Calculated properties

According to r²SCAN, La2Si2O7 (P-1) has an enthalpy of formation of -3.43 eV atom⁻¹.
At the r²SCAN level, MgCoCrO4 (P4122) shows an enthalpy of formation of -2.23 eV atom⁻¹.
According to HSE, La4Fe2GaAlO12 (R32) has an enthalpy of formation of -2.92 eV atom⁻¹.
According to HSE06+D3, TlGaO2(OH)2 (P21/m) has an enthalpy of formation of -1.22 eV atom⁻¹.
According to r2SCAN+rVV10, Ba2La2Bi3 (I213) has an enthalpy of formation of -1.17 eV atom⁻¹.
According to r²SCAN, GaF2 (Pnma) has an enthalpy of formation of -2.47 eV atom⁻¹.
At the r²SCAN level, Y3Zr3CoSn2 (P-62m) shows an enthalpy of formation of -0.47 eV atom⁻¹.
At the r2SCANh level, KMg7Zn15GaN16 (P3m1) shows an enthalpy of formation of -0.28 eV atom⁻¹.
At the r²SCAN level, TbNiSn (Pnma) shows an enthalpy of formation of -0.71 eV atom⁻¹.
At the r2SCAN+rVV10 level, Na2Ba(O2)(SO4) (Cmc21) shows an enthalpy of formation of -1.98 eV atom⁻¹.
According to r2SCAN+U, HgNi15TiSi7O32 (Cm) has an enthalpy of formation of -1.99 eV atom⁻¹.
At the r2SCAN+rVV10 level, Ta3WSe8 (Cm) shows an enthalpy of formation of -0.86 eV atom⁻¹.